[PBEsol] Ru₅Nb (100) in Cmmm, thickness t = 7.6 Å (remark: doubtful: the average over energy may be far from the value at the Fermi level itself, and can even change the other way): density of states within about 0.2 eV of the Fermi level = 1.412 states/eV per atom
[r2SCAN+SOC] HfCuGe2 in P4/nmm, (100) surface, 7.5 Å film: density of states within about 0.2 eV of the Fermi level = 0.575 states/eV per atom
[r2SCAN-L] CoIr₃ in I4/mmm: density of states within about 0.2 eV of the Fermi level = 1.085 states/eV per atom, mean Fermi velocity = 4.140 10⁵ m/s, spin polarisation near the Fermi level = -9.81 %, largest spin moment on one atom = 1.643 μB
[PBEsol] Zr2Cu in I4/mmm, (110) surface, 4.5 Å film: density of states within about 0.2 eV of the Fermi level = 1.569 states/eV per atom
[LDA] NbTa₂Sc₃C₆, (010)-oriented slab, t_film ≈ 14 Å, surface ∥ parent {11-20}_hex: density of states within about 0.2 eV of the Fermi level = 0.252 states/eV per atom
[r2SCAN+rVV10] GaNiRuMg (110) in F-43m, thickness t = 4.2 Å: density of states within about 0.2 eV of the Fermi level = 1.161 states/eV per atom
[r2SCAN] PdIrSi₂ (110) in Pmc2₁, thickness t = 9.0 Å: density of states within about 0.2 eV of the Fermi level = 0.386 states/eV per atom
[LDA] U₂PN₂ (10-11) in P-3m1, thickness t = 5.8 Å (remark: doubtful: the average over energy may be far from the value at the Fermi level itself, and can even change the other way): density of states within about 0.2 eV of the Fermi level = 1.848 states/eV per atom
[r2SCAN+rVV10] RhIr₃ (100) in I4/mmm, thickness t = 7.6 Å: density of states within about 0.2 eV of the Fermi level = 1.497 states/eV per atom
[r2SCAN] Al₄Ni₂CoIr (100) in I4mm, thickness t = 10.0 Å: density of states within about 0.2 eV of the Fermi level = 0.501 states/eV per atom
[r2SCAN] Sc₃Sb₂Te (100) in C2/m, thickness t = 14.5 Å: density of states within about 0.2 eV of the Fermi level = 0.431 states/eV per atom
[PBEsol] CuAuPt₄ in P4/mmm: density of states within about 0.2 eV of the Fermi level = 1.248 states/eV per atom